Calculated properties

1. Li2RuBr6 (space group P-31m), sheet, 2 layers: HSE06+D3(BJ) magnetic moment per atom 0.22 μB per atom
2. Ti2PtAl3 (space group P63/mmc), (10-10) surface, 4.5 Å film: DFT (PBEsol) magnetic moment per atom 0.31 μB per atom
3. Mn2Co2SiGe (11-20) (space group P-6m2), film thickness 4.0 Å: DFT (PBEsol) magnetic moment per atom 1.18 μB per atom
4. GdCd3 (space group P63/mmc): PBEsol+SOC magnetic moment per atom 1.80 μB per atom
5. Ag2CrBr6 (space group R-3): MGGAC magnetic moment per atom 0.22 μB per atom
6. KReCl6 (space group Fm-3m): TM magnetic moment per atom 0.25 μB per atom
7. EuAu2Ge2 (space group I4/mmm): HSE06 hybrid DFT magnetic moment per atom 1.40 μB per atom
8. MnNiSn (space group F-43m): r²SCAN+rVV10 magnetic moment per atom 1.23 μB per atom
9. MnCu3O4 (space group Fmmm): r2SCAN meta-GGA (remark: doubtful) magnetic moment per atom 0.75 μB per atom
10. CrSb3Se6S2 (space group C2/m): vdW-DF-C09 magnetic moment per atom 0.15 μB per atom
11. Nb2Fe (space group I4/mmm): N12 magnetic moment per atom 0.26 μB per atom
12. Cs2LiCrBr6 (space group P-3m1), (10-10) surface, 6.4 Å film: r2SCAN meta-GGA magnetic moment per atom 0.30 μB per atom
13. FeCN2 (11-20) (space group P63/mmc), film thickness 6.1 Å: HSE06 hybrid DFT (remark: not the ground state) magnetic moment per atom 1.00 μB per atom
14. LiBa2RuO6 (110) (space group Fm-3m), film thickness 5.6 Å: r²SCAN+D3(BJ)-ATM magnetic moment per atom 0.10 μB per atom
15. Mn4Co3Ni (110) (space group P4/mmm), film thickness 4.0 Å: r²SCAN+rVV10 magnetic moment per atom 2.93 μB per atom
16. ZnRhF6 (10-10) (space group R-3), film thickness 7.2 Å: HSE06 hybrid DFT magnetic moment per atom 0.12 μB per atom
17. L21 NdCu2In: HSE06 hybrid DFT magnetic moment per atom 0.76 μB per atom
18. Sr2MnO3Cl (100) (space group P4/nmm), film thickness 3.9 Å: HISS magnetic moment per atom 0.57 μB per atom
19. ZrNbMn4 (space group P-3m1): r2SCAN meta-GGA magnetic moment per atom 1.66 μB per atom
20. MgCd2CuO4 (space group Cmmm): r2SCAN meta-GGA magnetic moment per atom 0.12 μB per atom
21. NiGaSnSiO6 (space group R3): r2SCAN meta-GGA magnetic moment per atom 0.21 μB per atom
22. Fe3Co2 (space group P4/mmm): DFT (PBEsol) magnetic moment per atom 2.26 μB per atom
23. MgCr5Te8 (space group F-43m): r2SCAN meta-GGA magnetic moment per atom 1.14 μB per atom
24. Ir2NiO6 (space group P42/mnm): HISS magnetic moment per atom 0.22 μB per atom
25. MnAu2Ag (space group I-4m2): DFT (PBEsol) magnetic moment per atom 1.05 μB per atom
26. CmAs (space group Fm-3m), (001) surface, 14.5 Å film: DFT (PBEsol) magnetic moment per atom 3.49 μB per atom
27. NaErCl4 (001) (space group P2/c), film thickness 10.2 Å: PBEsol+SOC magnetic moment per atom 0.47 μB per atom
28. V3W6Cr2, (110)-oriented slab, thickness t ≈ 8 Å (ordered-cell indices), Fe substitution at the outermost Cr sites: DFT (PBEsol) magnetic moment per atom 0.18 μB per atom
29. VRuIrGa (110) (space group F-43m), film thickness 4.2 Å: DFT (PBEsol) magnetic moment per atom 0.00 μB per atom
30. Sc3MnNi2 (110) (space group P4/mmm), film thickness 8.8 Å: r2SCAN meta-GGA magnetic moment per atom 0.55 μB per atom
31. FeF2 (001) (space group Pbcn), film thickness 9.8 Å: HSE06 hybrid DFT (remark: not the ground state) magnetic moment per atom 1.33 μB per atom
32. Fe3B (010) (space group Pnma), film thickness 13.0 Å: r2SCAN meta-GGA magnetic moment per atom 1.87 μB per atom